PBE predicts that CsLiS2 [P3m1] has a ΔHf of -0.72 eV per atom.